Calculated properties

1. OH adsorbed at the (011) face of IrSi with Si termination (axis convention b < a < c): rev-vdW-DF2 shortest adsorbate-to-substrate O–Si bond distance 1.66 Å, length of the O–H bond in the adsorbed state 0.97 Å
2. SiMe3(OEt) adsorbed on dried amorphous SiO2, with strained, exposed Si and 1.4 free OH per nm², coverage 0.69 per nm², intact: r2SCAN+rVV10 (remark: one small patch, and a learned potential made the glass; the surface is metastable, as it has a lower form) shortest O(adsorbate)-Si(surface) bond length 1.81 Å, largest change in d(Si–O) from the free to the adsorbed molecule 0.096 Å, largest change in d(C–O) from the free to the adsorbed molecule 0.070 Å, largest change in d(Si–C) from the free to the adsorbed molecule -0.018 Å
3. β-Si₃N₄(0001) with 6.0 F and 6.0 NH per nm² and adsorbed OH, molecular adsorption, coverage 0.67 nm⁻²: r2SCAN+rVV10 (remark: the gap nearly closes, so it's sensitive to the cell and method; a bond of the surface opens) shortest O(adsorbate)-Si(surface) bond length 1.63 Å, O-H(ads)···F hydrogen bond length (shortest, H···F) 1.85 Å, largest change in d(O–H) from the free to the adsorbed molecule 0.001 Å
4. dmap adsorbed on Ni/Si-terminated NiSi(111), dmap: 1-dimethylamino-2-propoxide: rev-vdW-DF2 shortest adsorbate-to-substrate O–Si bond distance 1.67 Å, shortest adsorbate-to-substrate N–Si bond distance 2.23 Å, C–C bond distance in the adsorbate 1.53 Å, length of the C–O bond in the adsorbed state 1.42 Å, longest carbon-nitrogen bond length in the adsorbate 1.50 Å
5. H₂O adsorbed on a bare Si₀.₅Ge₀.₅(100) slab, p(2×2), dimers buckled, molecular adsorption, coverage 0.82 nm⁻²: r2SCAN+rVV10 (remark: one random arrangement of the alloy) shortest O(adsorbate)-Si(surface) bond length 1.97 Å, largest change in d(O–H) from the free to the adsorbed molecule 0.025 Å
6. atomic O adsorbed on Si-terminated tetragonal MoSi2(112): rev-vdW-DF2 shortest adsorbate-to-substrate O–Si bond distance 1.73 Å, shortest adsorbate-to-substrate O–Mo bond distance 2.28 Å
7. OH adsorbed on Si(111)-(1×1)-Cl with monolayer Cl termination of the top Si atoms, molecular adsorption, coverage 0.87 nm⁻²: r2SCAN+rVV10 shortest O(adsorbate)-Si(surface) bond length 1.70 Å, O-H(ads)···Cl hydrogen bond length (shortest, H···Cl) 2.31 Å, largest change in d(O–H) from the free to the adsorbed molecule 0.009 Å
8. SiO(ads) on Si-terminated TiSi₂(111), C54 phase: rev-vdW-DF2 shortest adsorbate-to-substrate O–Si bond distance 1.72 Å, shortest adsorbate-to-substrate O–Ti bond distance 2.25 Å, shortest bond from adsorbate Si to surface Si 2.47 Å, shortest adsorbate-to-substrate Si–Ti bond distance 2.62 Å, length of the O–Si bond in the adsorbed state 1.76 Å
9. PO* on mixed Ru/Si-terminated RuSi(110) (CsCl structure): rev-vdW-DF2 shortest adsorbate-to-substrate O–Si bond distance 1.71 Å, shortest adsorbate-to-substrate P–Ru bond distance 2.33 Å, shortest adsorbate-to-substrate P–Si bond distance 2.50 Å, length of the O–P bond in the adsorbed state 1.68 Å
10. atomic O adsorbed on 4H-SiC(0001), with one H on each top Si atom, areal density of adsorbates: 1.02 nm⁻²: r2SCAN+rVV10 (remark: at best metastable, as a reacted form is lower in r2SCAN+rVV10; a bond of the surface opens) shortest O(adsorbate)-Si(surface) bond length 1.61 Å, shortest O(adsorbate)-C(surface) bond length 1.48 Å
11. OSiO adsorbed on Si-terminated NbSi2(10-12): rev-vdW-DF2 shortest adsorbate-to-substrate O–Si bond distance 1.73 Å, shortest adsorbate-to-substrate O–Nb bond distance 2.33 Å, shortest bond from adsorbate Si to surface Si 2.92 Å, shortest adsorbate-to-substrate Si–Nb bond distance 3.08 Å, longest oxygen-silicon bond length in the adsorbate 1.76 Å
12. CH₃O on Si-terminated TaSi₂(10-12): rev-vdW-DF2 shortest adsorbate-to-substrate O–Si bond distance 1.73 Å, shortest adsorbate-to-substrate O–Ta bond distance 2.22 Å, length of the C–H bond in the adsorbed state 1.10 Å, length of the C–O bond in the adsorbed state 1.44 Å
13. trifluoroacetylacetone (enol) adsorbed on bare CoSi2(111), ending in a Si-Co-Si trilayer, coverage 0.91 per nm², intact: vdW-DF2 (remark: distant slab atoms move, so it may depend on the cell's size) shortest O(adsorbate)-Si(surface) bond length 1.74 Å
14. CH3O adsorbed on Si-terminated tetragonal WSi2(112): rev-vdW-DF2 shortest adsorbate-to-substrate O–Si bond distance 1.66 Å, length of the C–H bond in the adsorbed state 1.10 Å, length of the C–O bond in the adsorbed state 1.43 Å
15. SiI₂OC(CH₃)(CHC(CH₃)(O))* on Si-terminated PtSi(011) (b < a < c setting): rev-vdW-DF2 shortest adsorbate-to-substrate O–Si bond distance 1.68 Å, shortest adsorbate-to-substrate C–Si bond distance 1.97 Å, shortest adsorbate-to-substrate Si–Pt bond distance 2.35 Å, shortest adsorbate-to-substrate I–Si bond distance 2.63 Å, max. C-C bond length (adsorbate) 1.53 Å, longest carbon-oxygen bond length in the adsorbate 1.46 Å
16. dmap adsorbed on Si-terminated NiSi2(111), dmap: 1-dimethylamino-2-propoxide: rev-vdW-DF2 shortest adsorbate-to-substrate O–Si bond distance 1.68 Å, shortest adsorbate-to-substrate N–Si bond distance 2.17 Å, max. C-C bond length (adsorbate) 1.54 Å, length of the C–O bond in the adsorbed state 1.44 Å, longest carbon-nitrogen bond length in the adsorbate 1.50 Å